Calculated properties

RhNiCu2Al4 (space group Amm2), neutral Rh vacancy, 32-atom cell, from the pure elements by OFR2 (remark: doubtful: it includes the strain energy of another functional's geometry) → defect formation energy 1.95 eV
PtNb₂Se₆ (space group C2/m), neutral Se monovacancy (site 3 of 3), 27-atom simulation cell, with respect to the elemental phases by SevenNet-l3i5 (machine-learned potential) (remark: doubtful: it includes the strain energy of another functional's geometry) → defect formation energy 1.25 eV
MnRhAsO (space group P4/nmm), neutral Mn monovacancy, 32-atom simulation cell, with respect to the elemental phases by PBEsol → defect formation energy -0.13 eV
GaB3N2P2 (space group Cm), neutral Ga-on-P antisite (next to 3 B), 32-atom cell, from the pure elements by MS-B86bl (remark: doubtful: it includes the strain energy of another functional's geometry) → defect formation energy 1.43 eV
Sn₂Pt₃S₂Se₈ (space group P3m1), neutral native Se interstitial, 45-atom simulation cell, with respect to the elemental phases by MS1 (remark: doubtful: it includes the strain energy of another functional's geometry) → defect formation energy 1.86 eV
LaTlI, neutral I-on-Tl antisite defect in a sheet, 24-atom simulation cell, with respect to the elemental phases by HSE06 (remark: doubtful: it includes the strain energy of another functional's geometry) → defect formation energy 0.93 eV
Cr₄ZnGaS₈ (space group I4̄m2), neutral Cr monovacancy, 28-atom simulation cell, with respect to the elemental phases by MACE-MPA-0 (machine-learned potential) → defect formation energy 2.02 eV
Cd₃HgSe₄ (space group Pm), neutral Se monovacancy (site 1 of 4), 32-atom simulation cell, with respect to the elemental phases by HSE06 (remark: doubtful: it includes the strain energy of another functional's geometry) → defect formation energy 2.28 eV
CaPd₂SiP (space group I4mm), neutral Si-on-Pd antisite defect, 25-atom simulation cell, with respect to the elemental phases by TM (remark: doubtful: it includes the strain energy of another functional's geometry) → defect formation energy 1.42 eV
Nb₄AlC₂As (space group P6̄m2), neutral As monovacancy, 32-atom simulation cell, with respect to the elemental phases by HSE06 (remark: doubtful: it includes the strain energy of another functional's geometry) → defect formation energy 2.45 eV
Bi₂Sb₂S₃Te₃, neutral Bi-on-Te antisite defect (next to 2 Bi and 1 Sb) in a sheet, 20-atom simulation cell, with respect to the elemental phases by PBEsol → defect formation energy 1.08 eV
HgMnO₃ (space group R3̄), neutral O monovacancy, 40-atom simulation cell, with respect to the elemental phases by r²SCAN → defect formation energy 2.13 eV
Hg3Zn3S4Se2 (space group Cm), neutral Zn interstitial, 36-atom cell, from the pure elements by r²SCAN (remark: doubtful: it includes the strain energy of another functional's geometry) → defect formation energy 1.24 eV
Ga₂Ti₂O₇ (space group P2₁/c), neutral Ga-on-Ti antisite defect, 44-atom simulation cell, with respect to the elemental phases by HSE06 (remark: doubtful: it includes the strain energy of another functional's geometry) → defect formation energy 6.35 eV
TaSn₂ (space group P3₁12), neutral Ta-on-Sn antisite defect, in the tantalum-rich limit, using a cell of 27 atoms by r²SCAN → defect formation energy 0.57 eV
MgTa₃Fe₈ (space group P3m1), neutral Fe monovacancy (site 4 of 4), 36-atom simulation cell, with respect to the elemental phases by r²SCAN (remark: doubtful: it includes the strain energy of another functional's geometry) → defect formation energy 1.89 eV
Ba₅Pt₂In (space group Fmmm), neutral In monovacancy, 32-atom simulation cell, with respect to the elemental phases by HSE06 (remark: doubtful: it includes the strain energy of another functional's geometry) → defect formation energy 1.41 eV
Y₆RuIn₂ (space group P6̄2m), neutral In-on-Ru antisite defect, 54-atom simulation cell, with respect to the elemental phases by optB88-vdW (remark: doubtful: it includes the strain energy of another functional's geometry) → defect formation energy 0.37 eV
HfSnS₂Te₂ (space group P3̄m1), neutral Sn-on-Hf antisite defect, 24-atom simulation cell, with respect to the elemental phases by vdW-DF2 → defect formation energy 2.87 eV
Ca₈Sb₅Te (space group I4̄), neutral Sb monovacancy (site 2 of 2), 28-atom simulation cell, with respect to the elemental phases by PET-OMat-S (machine-learned potential) → defect formation energy 1.75 eV
RuNi₆Zn (space group P4/mmm), neutral Ni monovacancy (next to 8 Ni and 4 Zn), 32-atom simulation cell, with respect to the elemental phases by MS-B86bl (remark: doubtful: it includes the strain energy of another functional's geometry) → defect formation energy 1.29 eV
ScVCr₂O₆ (space group R3), neutral Sc-on-Cr antisite defect (site 2 of 2), 40-atom simulation cell, with respect to the elemental phases by r²SCAN → defect formation energy -3.40 eV
LaRu₂GeP (space group I4mm), neutral Ge-on-Ru antisite defect, 25-atom simulation cell, with respect to the elemental phases by r2SCAN-L (remark: doubtful: it includes the strain energy of another functional's geometry) → defect formation energy 2.87 eV
Mg₄Zn₃ (space group P6/mmm), neutral Mg monovacancy (14-fold site), in the zinc-rich limit, using a cell of 42 atoms by PET-OMAD-S (machine-learned potential) → defect formation energy 0.59 eV